DFT results

At the r2SCAN with HSE06's shift level, non-crystalline 38.5ZnO-37.3SnO2-18In2O3-6.2Ga2O3 (mol%) (remark: a learned potential made the glass) shows a refractive index at 633 nm of 2.089.